First-principles data

Compound & Space group & Theory & Calculated bandgap energy [eV] \\
\hline
SnPb3Te4 & Pm-3m & hybrid DFT (HSE06) & 0.41 \\